| Crystal | Symmetry | Functional | Result |
|---|---|---|---|
| Ca2Pd3Ga4Al | P-4m2, no. 115 | DFT-r2SCAN | σ_abs/V for a small spherical nanoparticle in water at λ = 400–700 nm 32 μm²/μm³; σ_abs/V for a small spherical nanoparticle in water at λ = 700–1350 nm 3.2 μm²/μm³ |
| Cs2Pu3Se6 | C2/m | r²SCAN+rVV10 | atomic volume 35.8 Å³/atom |
| Na2Zn3Cl8 | R-3m, no. 166 | DFT-r2SCAN | in-plane (ab) electron effective mass 0.39 mₑ; m_e* along c 0.49 mₑ |
| CaCF | C2/m | DFT-r2SCAN | electron effective mass in a direction tilted 3 degrees from the a axis 0.54 mₑ; conduction-band effective mass along b 1.1 mₑ; electron mass 3° off the ab-plane normal 2.2 mₑ |
| C24H24N10O2Pd | P-1, no. 2 | DFT-HSE06 | computed E_gap 2.94 eV |
| Y2MnB10 | Pbam, no. 55 | DFT-r2SCAN | 4d-projected local density of states at the Fermi level per eV per yttrium atom 0.42; 3d-projected local density of states at the Fermi level per eV per manganese atom 0.70; 2p-projected local density of states at the Fermi level per eV per boron atom 0.067 |
| VRhSb | F-43m, no. 216 | DFT-r2SCAN | absorptive part of the interband relative permittivity at 0.5 eV 45; absorptive part of the interband relative permittivity at 0.75 eV 20; absorptive part of the interband relative permittivity at 1 eV 12; absorptive part of the interband relative permittivity at 1.25 eV 20; absorptive part of the interband relative permittivity at 1.5 eV 13; absorptive part of the interband relative permittivity at 2 eV 13 |
| Ca2CePaP4 | P2/m | DFT-r2SCAN | atomic volume 24.7 Å³/atom |
| RbZnInBr4 | P2_1/m, no. 11 | r²SCAN+rVV10 | main component V_zz of the EFG tensor at Rb -2.72 ×10²¹ V/m²; electric field gradient asymmetry η at the rubidium nucleus 0.39; magnitude of C_Q(Rb) 8.78 MHz; highest pure quadrupole resonance frequency of rubidium 4.50 MHz; main component V_zz of the EFG tensor at Zn -1.06 ×10²¹ V/m²; electric field gradient asymmetry η at the zinc nucleus 0.99 |
| AmTiO3Cl | C2/m, no. 12 | DFT-r2SCAN | conduction-band density-of-states effective mass 3.3 mₑ; electron effective density of states (Nc) at room temperature 1.5e+20 per cm³; CB1–CB2 separation within the CBM spin channel 0.05 eV; ΔE from CBM to opposite-spin CBM 1.31 eV; hole mass 7.5 mₑ; effective hole mass for density of states calculations 6.4 mₑ |
| BaPt(BO3)2 | R-3, no. 148 | DFT-r2SCAN | modulus of rigidity (G) 40.1 GPa; modulus of elasticity in tension 108 GPa; transverse contraction ratio 0.35; D_calc 5.97 g/cc; inverse volume compressibility 115 GPa; elastic anisotropy index Aᵁ 2.2 |
| C14H16S4 | P-1, no. 2 | r²SCAN+rVV10 | number of 2p electrons per carbon atom in filled states 3.1; number of 1s electrons per hydrogen atom in filled states 0.7; barycentre of the filled part of the H 1s band referenced to the valence band edge E_v -6.54 eV; number of 3p electrons per sulfur atom in filled states 3.9; barycentre of the filled part of the S 3p band referenced to the valence band edge E_v -5.12 eV |
| Na5Bi(P2O7)2 | P-1, no. 2 | r²SCAN shifted to the HSE06 gap | refractive index extrapolated to infinite wavelength 1.65; high-frequency dielectric constant 2.71; real part of the complex refractive index at 589 nm 1.66; static electronic birefringence 0.024; birefringence Δn at 589 nm 0.026; Abbe number (ν_d) 50 |
| ScHfMo4 | F-43m | DFT-r2SCAN | absorptive part of the interband relative permittivity at 0.5 eV 62; absorptive part of the interband relative permittivity at 0.75 eV 53; absorptive part of the interband relative permittivity at 1 eV 48; absorptive part of the interband relative permittivity at 1.25 eV 41; absorptive part of the interband relative permittivity at 1.5 eV 43; absorptive part of the interband relative permittivity at 2 eV 38 |
| Zn3Mn9O16 | P-4m2 | r²SCAN+U | energy above the hull (EAH) 0.0 meV atom⁻¹; D_calc 5.13 g/cc |
| Na2YCdF8 | Pmmm, no. 47 | DFT-r2SCAN | formation energy per atom -3.07 eV/atom |